Computed values

Calculations on Ga3PAs2 (Cc) (+0.75% biaxial strain in the (010) plane) with DFT (r2SCAN) yield an average electron effective mass of 0.07 m₀.
Calculations on AgCu3Ni2Sn2 (Amm2) (+3% biaxial strain in the (010) plane) with DFT (PBE) yield a d_max from Sn to its first coordination shell of 2.937 Å and an ε⊥ (normal to the (010) plane) of -2.988 %.
Calculations on CuPt-ordered In2PAs (R3m) (+0.5% uniaxial strain along [0001]) with SCAN yield an average volume per atom of 27 Å3/atom.
Calculations on InAlNSb (#156) with DFT (PBEsol) (remark: doubtful) yield an average band velocity magnitude at EF of 3.997 10⁵ m/s.
With PET-MAD-S 1.6 (machine-learned potential), we obtain for Co2GaAl (#123) (+2% biaxial strain in the (110) plane, other dimensions held) (remark: without LO-TO splitting) a highest Γ-point phonon frequency of 362 cm^-1.
With PET-OMat-S (machine-learned potential), we obtain for Mn6FePd (#200) (remark: not the ground state; without LO-TO splitting) a highest Γ-point phonon frequency of 270 cm^-1.
Calculations on GaAlN2 (#156) with GW (G0W0@PBE) yield a computed band gap of 4.2 eV.
With mBJ, we obtain for Ca2TiZrO6 (#123) (at 8 GPa) an average electron effective mass of 0.73 m₀.
With DFT (PBE), we obtain for sodium yttrium fluoride (#166) (+0.5% uniaxial strain along [0001]) (remark: without LO-TO splitting) a highest Γ-point phonon frequency of 436 cm^-1.
With PET-OMAD-S (machine-learned potential), we obtain for SnGe4SeTe4 (#8) (-2% biaxial strain in the (010) plane) an average volume per atom of 26 Å3/atom.
Calculations on Al2InGa3As6 (#157) (+1.6% biaxial strain in the (0001) plane, other dimensions held) with GFN1-xTB (tight binding) (remark: without LO-TO splitting) yield a highest Γ-point phonon frequency of 334 cm^-1.
Calculations on Eu6Ru12PdZn4 (Im-3m) with PBE+U yield a cell parameter a of 9.530 Å.